Computed values

* NaPt2S3 (sodium platinum sulfide) in R-3m: r2SCAN+rVV10 magnetization M 0.00 μ_B/atom
* Ta-V-Ga compound Ta2V3Ga in R-3m: r²SCAN magnetization M 0.00 μ_B/atom
* ThW2O8 (thorium(IV) tungstate) in P422: r²SCAN magnetization M 0.00 μ_B/atom
* Cd3ZnTe4 (cadmium zinc telluride) in C2: r2SCAN+rVV10 magnetization M 0.00 μ_B/atom